With DFT-PBEsol, we obtain for grain-boundary diffusion of Mo along the (101̄1)[12̄10] symmetric tilt boundary of hcp Ru (remark: the same calculation in r2SCAN missed its lab check) a segregation energy from the Ru lattice interior, most stable bulk site as reference (negative = stable segregation) of -0.25 eV.